Calculated properties

AuAs2 in Pa-3 by r²SCAN -> states at the Fermi level 0.45 per eV per atom
CuAgGa in C2/m by r²SCAN -> states at the Fermi level 0.24 per eV per atom
Ru3Rh5 in Pmm2 by r²SCAN -> states at the Fermi level 1.12 per eV per atom
Mg₂Rh₅CuSi₂ in P4/mbm by r²SCAN -> states at the Fermi level 0.40 per eV per atom
MgNi₂As in Cmcm by r²SCAN -> states at the Fermi level 0.45 per eV per atom
YCuGe in P6₃/mmc by r²SCAN -> states at the Fermi level 0.31 per eV per atom
Y6BiP2S3 in C2/m by r²SCAN -> states at the Fermi level 0.33 per eV per atom
Ti₂NiPdCu₂Al₂ in P-4m2 by r²SCAN -> states at the Fermi level 0.44 per eV per atom
BaMg2Pd2Ga2 in R-3m by r²SCAN -> states at the Fermi level 0.55 per eV per atom
Ba₂Y₂Bi₂S in I4/mmm by r2SCAN+rVV10 -> states at the Fermi level 0.82 per eV per atom
Na2ScPaSe4 in P2/m by r²SCAN -> states at the Fermi level 0.37 per eV per atom
MoNi2Pt9 in P4/mmm by r²SCAN -> states at the Fermi level 0.95 per eV per atom
YPtP in P-6m2 by r²SCAN -> states at the Fermi level 0.36 per eV per atom
Ti₈PtSn₂ in C2/m by r²SCAN -> states at the Fermi level 0.88 per eV per atom
ErGa in Cmcm by r²SCAN -> states at the Fermi level 0.54 per eV per atom
Ti2AsSe6 in C2/m by r2SCAN+rVV10 -> states at the Fermi level 0.28 per eV per atom
CeMgPd in P-62m by r²SCAN -> states at the Fermi level 0.94 per eV per atom
La₆BiTe₅ in C2/m by r2SCAN+rVV10 -> states at the Fermi level 0.62 per eV per atom
Zr3CTe3 in P21/m by r²SCAN -> states at the Fermi level 0.27 per eV per atom
Hf₃CrPt₁₂ in P4/mmm by r²SCAN -> states at the Fermi level 0.54 per eV per atom
Mo₂Mn₃Si in R-3m by r²SCAN -> states at the Fermi level 0.58 per eV per atom
Zr3P in Pnma by r²SCAN -> states at the Fermi level 0.81 per eV per atom
Na₃CeV₂Se₆ in C2/m by r²SCAN -> states at the Fermi level 0.44 per eV per atom
Fe₃Se₈ in R-3 by r²SCAN -> states at the Fermi level 0.35 per eV per atom
Cu6FeGeSe8 in F-43m by r²SCAN -> states at the Fermi level 0.65 per eV per atom
Y₂ScAl₂ in P4/mbm by r²SCAN -> states at the Fermi level 0.80 per eV per atom
Ca₂Au₇Ge in P-4m2 by r²SCAN -> states at the Fermi level 0.31 per eV per atom
Ti₂NiRhSb₂ in R3m by r²SCAN -> states at the Fermi level 0.61 per eV per atom
Zr₃CN₂ in Immm by r²SCAN -> states at the Fermi level 0.28 per eV per atom
Pd₇Sn₃ in C2/m by r²SCAN -> states at the Fermi level 0.45 per eV per atom
Sc₆PtSe₂ in P-62m by r²SCAN -> states at the Fermi level 1.01 per eV per atom
MgRhGa₂ in P2₁/c by r²SCAN -> states at the Fermi level 0.23 per eV per atom